formula; space group; method; result
Ti4CP2N; P-3m1; PET-OMAD-S (machine-learned potential); "C44 186.5 GPa; Hill-averaged Poisson ratio 0.230; isotropic aggregate V_P 8.671 km/s; transverse elastic wave velocity in the polycrystal 5.136 km/s; Debye temperature from elastic constants 739.7 K"
CdAu2O4; I4_1/a; MACE-MPA-0 (machine-learned potential); "C44 39.66 GPa; maximum zone-centre vibrational frequency of the computational cell 568.0 cm⁻¹; Hill-averaged Poisson ratio 0.334; isotropic aggregate V_P 3.899 km/s; transverse elastic wave velocity in the polycrystal 1.946 km/s; Debye temperature from elastic constants 273.4 K"
AuRu4Sc5; P4/mmm; PET-MAD-S 1.6 (machine-learned potential); "C44 43.53 GPa; Hill-averaged Poisson ratio 0.298; isotropic aggregate V_P 4.967 km/s; transverse elastic wave velocity in the polycrystal 2.664 km/s; Debye temperature from elastic constants 345.3 K"
Mn2SrBaF12; R-3m; SevenNet-l3i5 (machine-learned potential); "C44 17.59 GPa; maximum zone-centre vibrational frequency of the computational cell 579.3 cm⁻¹; Hill-averaged Poisson ratio 0.358; isotropic aggregate V_P 4.175 km/s; transverse elastic wave velocity in the polycrystal 1.962 km/s; Debye temperature from elastic constants 273.2 K"
Zn3CuPd2Hf3; P-62m; PET-OMat-S (machine-learned potential); "C44 69.50 GPa; Hill-averaged Poisson ratio 0.333"
BeZn3S4; I-42m; PET-OMat-S (machine-learned potential); "C44 53.15 GPa; Hill-averaged Poisson ratio 0.272; isotropic aggregate V_P 5.870 km/s; transverse elastic wave velocity in the polycrystal 3.284 km/s; Debye temperature from elastic constants 410.8 K"
Ru5NbTi4; P4/mmm; MACE-MPA-0 (machine-learned potential); "C44 66.94 GPa; Hill-averaged Poisson ratio 0.341; isotropic aggregate V_P 6.081 km/s; transverse elastic wave velocity in the polycrystal 2.986 km/s; Debye temperature from elastic constants 406.1 K"
ZrPdSb2; P4/nmm; PET-OMAD-S (machine-learned potential); "C44 47.10 GPa; Hill-averaged Poisson ratio 0.342; isotropic aggregate V_P 4.174 km/s; transverse elastic wave velocity in the polycrystal 2.044 km/s; Debye temperature from elastic constants 249.7 K"
Cu2TaTi3; P4/mmm; PET-OMat-S (machine-learned potential); "C44 74.38 GPa; Hill-averaged Poisson ratio 0.349; isotropic aggregate V_P 4.880 km/s; transverse elastic wave velocity in the polycrystal 2.348 km/s; Debye temperature from elastic constants 314.2 K"
HfZrN; P3m1; PET-OMat-S (machine-learned potential); "C44 53.30 GPa; Hill-averaged Poisson ratio 0.286; isotropic aggregate V_P 5.084 km/s; transverse elastic wave velocity in the polycrystal 2.785 km/s; Debye temperature from elastic constants 367.0 K"
NiLaO6I; P312; PBEsol; "C44 57.91 GPa; maximum local spin moment 1.554 Bohr magnetons; Hill-averaged Poisson ratio 0.335; isotropic aggregate V_P 5.855 km/s; transverse elastic wave velocity in the polycrystal 2.917 km/s; Debye temperature from elastic constants 411.6 K"
ordered ScTe0.5Se0.5; R3m; PET-OMAD-S (machine-learned potential); "C44 61.25 GPa; Hill-averaged Poisson ratio 0.246"
BiNiO4; I4_1md; CHGNet 0.3.0 (machine-learned potential); "C44 28.10 GPa; Hill-averaged Poisson ratio 0.363; isotropic aggregate V_P 4.150 km/s; transverse elastic wave velocity in the polycrystal 1.926 km/s; Debye temperature from elastic constants 279.2 K"
SiBiTe3; P-31m; SevenNet-0+D3(BJ) (machine-learned potential); "C44 1.06 GPa; Hill-averaged Poisson ratio 0.384"
Ni2PdCo2; I4/mmm; EAM (force field); "C44 101.5 GPa; Hill-averaged Poisson ratio 0.335; isotropic aggregate V_P 5.201 km/s; transverse elastic wave velocity in the polycrystal 2.593 km/s; Debye temperature from elastic constants 379.6 K"
ZnNiPt2; I4/mmm; MACE-MPA-0 (machine-learned potential); "C44 91.42 GPa; Hill-averaged Poisson ratio 0.345; isotropic aggregate V_P 4.325 km/s; transverse elastic wave velocity in the polycrystal 2.104 km/s; Debye temperature from elastic constants 292.4 K"
Zn2RuTi3; P4/mmm; MACE-MPA-0 (machine-learned potential); "C44 82.11 GPa; Hill-averaged Poisson ratio 0.295; isotropic aggregate V_P 5.667 km/s; transverse elastic wave velocity in the polycrystal 3.058 km/s; Debye temperature from elastic constants 410.2 K"
BeGeSb2; I-42d; PBEsol; "C44 45.00 GPa; Hill-averaged Poisson ratio 0.236; isotropic aggregate V_P 4.442 km/s; transverse elastic wave velocity in the polycrystal 2.611 km/s; Debye temperature from elastic constants 295.0 K"
Au4W; I4/m; EAM (force field); "C44 42.84 GPa; maximum zone-centre vibrational frequency of the computational cell 119.3 cm⁻¹; Hill-averaged Poisson ratio 0.416; isotropic aggregate V_P 3.265 km/s; transverse elastic wave velocity in the polycrystal 1.236 km/s; Debye temperature from elastic constants 161.2 K"
Ga2CuAsTe2; I-4m2; PBEsol; "C44 38.91 GPa; Hill-averaged Poisson ratio 0.287; isotropic aggregate V_P 4.119 km/s; transverse elastic wave velocity in the polycrystal 2.251 km/s; Debye temperature from elastic constants 254.3 K"
Cs2SnF6; Fm-3m; r2SCAN; "C44 5.94 GPa; Hill-averaged Poisson ratio 0.331"
RhYPO; P4/nmm; MACE-MPA-0 (machine-learned potential); "C44 19.77 GPa; Hill-averaged Poisson ratio 0.344; isotropic aggregate V_P 5.129 km/s; transverse elastic wave velocity in the polycrystal 2.499 km/s; Debye temperature from elastic constants 334.8 K"
Ni4PdCo; P3m1; SevenNet-0 (machine-learned potential); "C44 40.22 GPa; Hill-averaged Poisson ratio 0.375; isotropic aggregate V_P 5.404 km/s; transverse elastic wave velocity in the polycrystal 2.414 km/s; Debye temperature from elastic constants 356.6 K"
Cu6Co; R-3m; MEAM (force field); "C44 44.91 GPa; Hill-averaged Poisson ratio 0.341; isotropic aggregate V_P 5.070 km/s; transverse elastic wave velocity in the polycrystal 2.491 km/s; Debye temperature from elastic constants 366.5 K"
AlCu2Hf; P6_3/mmc; PET-OMat-S (machine-learned potential); "C44 71.47 GPa; Hill-averaged Poisson ratio 0.268; isotropic aggregate V_P 4.977 km/s; transverse elastic wave velocity in the polycrystal 2.801 km/s; Debye temperature from elastic constants 374.5 K"
CaPd2In7; I4/mmm; PET-OMat-S (machine-learned potential); "C44 23.02 GPa; Hill-averaged Poisson ratio 0.311; isotropic aggregate V_P 3.413 km/s; transverse elastic wave velocity in the polycrystal 1.789 km/s; Debye temperature from elastic constants 206.7 K"
LiRbTe; P4/nmm; HSE06; "C44 9.09 GPa; Hill-averaged Poisson ratio 0.250; isotropic aggregate V_P 3.006 km/s; transverse elastic wave velocity in the polycrystal 1.735 km/s; Debye temperature from elastic constants 179.8 K"
Au2Ga2Sn; P63/mmc; PET-MAD-S 1.6 (machine-learned potential); "C44 23.02 GPa; Hill-averaged Poisson ratio 0.375; isotropic aggregate V_P 3.248 km/s; transverse elastic wave velocity in the polycrystal 1.450 km/s; Debye temperature from elastic constants 178.0 K"
lanthanum yttriate; P-6m2; r2SCAN; "C44 27.12 GPa; Hill-averaged Poisson ratio 0.343; isotropic aggregate V_P 5.909 km/s; transverse elastic wave velocity in the polycrystal 2.886 km/s; Debye temperature from elastic constants 351.8 K"
ZnNiRhTa; I-4m2; PET-OMat-S (machine-learned potential); "C44 88.86 GPa; Hill-averaged Poisson ratio 0.352"
RhNaRb2Br6; P-3m1; PET-MAD-S 1.6 (machine-learned potential); "C44 3.78 GPa; Hill-averaged Poisson ratio 0.252; isotropic aggregate V_P 2.243 km/s; transverse elastic wave velocity in the polycrystal 1.292 km/s; Debye temperature from elastic constants 133.5 K"
AgNiLaSi2; P4/nmm; PET-OMat-S (machine-learned potential); "C44 74.66 GPa; Hill-averaged Poisson ratio 0.261; isotropic aggregate V_P 5.285 km/s; transverse elastic wave velocity in the polycrystal 3.005 km/s; Debye temperature from elastic constants 380.3 K"